compound & space group & case & method & remark & E$_{vac}$ − E$_F$ [eV] \\
\hline
BaPdIn & C2/m, no. 12 & (001) slab, 11.4 Å film & r2SCAN meta-GGA & - & 2.18 \\
Au$_2$Al & - & slab cut parallel to the (110) plane, about 8 Å thick, with Mg for the outermost Al & HSEsol & doubtful & 4.26 \\
Rh$_7$In$_3$ & C2/m, no. 12 & (100) slab, 13.7 Å film & HSE06 hybrid DFT & - & 4.58 \\
Ti$_2$CoGa$_3$ & P6$_3$/mmc, no. 194 & (10$\bar{1}$0) slab, 13.0 Å film & HSE06 hybrid DFT & - & 3.98 \\
Hf5TaC6 & - & (010) film, about 15 Å thick ({110} on the underlying cubic axes), with Si for the outermost C & HSE06 hybrid DFT & - & 4.88 \\
Zr5TiC6 & C2/m & (100) surface, 6.9 Å film & r2SCAN+SOC & - & 3.55 \\
HfNiSi$_3$ & Cmmm, no. 65 & (100) slab, 7.7 Å film & r2SCAN meta-GGA & - & 4.57 \\
TiCoNiCu & P4mm, no. 99 & (110) slab, 6.3 Å film & AM05 & - & 4.34 \\
MgLaSc₂Pd₄ & No. 166 & (112̄0) face, 11.4 Å thick layer & DFT (PBEsol) & - & 3.62 \\
CoSb2-type RhP$_2$ & - & (100) slab, 5.3 Å film & SCAN+rVV10 & - & 5.17 \\
WNiSi & Pnma, no. 62 & (001) slab, 6.9 Å film & r2SCAN+rVV10 & - & 4.51 \\
CaAgCuSi2 & - & (100) film, about 8 Å thick & HSE06 hybrid DFT & doubtful: the k-mesh, or the interpolation on it, may be too coarse & 3.96 \\
Ca$_2$LaRh & Cmcm, no. 63 & (110) slab, 7.5 Å film & r2SCAN+SOC & - & 2.80 \\
Hf$_6$GaBi$_2$ & P$\bar{6}$2m, no. 189 & (10$\bar{1}$0) slab, 19.7 Å film & r2SCAN meta-GGA & - & 3.82 \\
Sn2AsTe & R3m & (11-20) surface, 4.1 Å film & SCAN+rVV10 & - & 4.80 \\
Ir$_5$Rh$_4$ & I4/mmm, no. 139 & (100) slab, 8.1 Å film & HSE06 hybrid DFT & - & 4.40 \\